- CaF₂ in Fm3̄m, Sb-for-Ca substitution, at the chemical-potential limit giving the lowest formation energy, Δμ(Sb) = 0 eV, Δμ(Ca) = -6.09 eV (elemental references): r2SCAN with HSE06 band edges (remark: not checked against measurements) defect formation energy of the +1 charge state for E_F at the valence band edge -4.14 eV, defect formation energy of the 0 charge state for E_F at the valence band edge 2.71 eV, defect formation energy of the -1 charge state for E_F at the valence band edge 9.47 eV, defect formation energy of the -2 charge state for E_F at the valence band edge 16.81 eV, ΔH_f (E_F = E_VBM + E_g/2) 0.58 eV
- α-cristobalite SiO2(101) with 4.9 single silanols per nm², etch step (*O)2(*S)SiF + H2O(g) → (*O)2SiF(OH) + *SH (H2O breaking the Si-S back bond; S in place of one of the site's O neighbours), 1.63 nm² cell: r2SCAN+rVV10 (remark: not checked against measurements) adsorption energy ΔE_ads of the unreacted species (more negative = more strongly bound) -0.63 eV, energy of reaction (infinitely separated reactants to product) 0.27 eV, reaction energy from separated reactants to product at the most favorable site found 0.06 eV
- the reaction SiBr2Cl2* → SiBrCl2* + Br* on Si-terminated hexagonal MoSi2(10-11): r2SCAN+rVV10//rev-vdW-DF2 (remark: not checked against measurements; the surface itself rearranges) Δ_rE for separately adsorbed species -1.03 eV
- gas-phase reaction Zr(N(CH3)2)4 + cyclo[CH2SiH2CH2SiH2] → Zr(CH2SiH2CH2SiH2N(CH3)2)(N(CH3)2)3, second reactant: a molecular model of a carbosilane ring of two Si; surface modeled: a low-k organosilicate: ωB97X-D3(BJ) (remark: the new group bends back onto the metal, which a surface may not allow) ΔS_rxn at 298 K and 1 bar -213.4 J/(mol K), change in zero-point energy on reaction 12.8 kJ/mol
- Ti(N(CH3)2)2(NH3) adsorbed on N/Ti-terminated TiN(100): rev-vdW-DF2 nearest-neighbour Ti_ads–N_surf distance 1.93 Å, shortest bond from adsorbate Ti to surface Ti 2.77 Å, nearest-neighbour N_ads–Ti_surf distance 2.28 Å, maximum Ti-N bond length within the adsorbate 2.27 Å, intramolecular C–N bond length of the adsorbed species 1.46 Å
- wurtzite AlN with Sr on 8.33% of the cation sites and Ti on 8.33% of the cation sites, stress-free, one quasi-random Al40Sr4Ti4N48 cell, single domain: LDA (remark: not checked against measurements) C11 316 GPa, C12 140 GPa, C13 118 GPa, C33 289 GPa, C44 93 GPa
- Rh in Fm3̄m, Sc_Rh at the 60° 1/2⟨110⟩ dislocation, b = 1/2⟨110⟩, line direction ⟨110⟩, slip plane (111), defect spacing of 8.0 Å along the line: RPBE on PBEsol geometries (remark: the same calculation in r2SCAN missed its lab check in other metals) defect–dislocation binding energy, positive for attraction 0.60 eV
- an isolated pair of neutral Ar and Cs atoms, lowest electronic state found, relative to the separate atoms: scalar-relativistic r2SCAN (remark: not checked against measurements) interatomic potential at 3.25 Å 0.125 eV, interatomic potential at 3.5 Å 0.058 eV, interatomic potential at 3.75 Å 0.031 eV
- RuAl in Pm3̄m, freestanding nanowire (growth direction [111], diameter 0.81 nm), 20 atoms/cell, cell formula Al₁₀Ru₁₀: r²SCAN proportion of bulk bonds up to 3.1 Å long missing from the unrelaxed as-cut structure 31 %, undercoordinated atom fraction (as cut, before relaxation) 80 %
- e + NbO(NH₂)₂ → NH₂ + NbO(NH₂)+ + 2e (dissociative ionization, gas phase): B2GP-PLYP-D3(BJ)//ωB97X-D3(BJ) (remark: not checked against measurements) minimum energy thermochemically required for the reaction at 0 K 11.29 eV
- the Σ17 (530)[001] symmetric tilt grain boundary in fcc Au: r²SCAN (remark: not checked against measurements) Griffith work of fracture to the crystal's plain, relaxed surfaces 1.81 J/m2, energy per unit area to cleave the defect-free crystal along the boundary planes 2.23 J/m2
- MoCpN(CO)2 adsorbed on Mo(110): rev-vdW-DF2 (remark: this method missed its lab check) formation energy relative to Mo(s), CH₄(g), H₂O(g), NH₃(g) and H₂(g) 3.62 eV